DFT results

1. α-alumina (R-3c), Hf incorporated on the Al sublattice (Hf_Al), q = +1, defect density 1×10²⁰ cm⁻³, without phonon-carrier scattering, orientational average: HSE06 (partly with r²SCAN force constants) + T-matrix and Boltzmann transport (remark: the same calculation in r2SCAN missed its lab check on dopants that give free carriers; the defect's scattering is probably a little low; may not be converged in the phonon mesh) decrease in the lattice contribution to the thermal conductivity at 300 K 32 %, defect-induced thermal resistivity at 300 K 13 m K/kW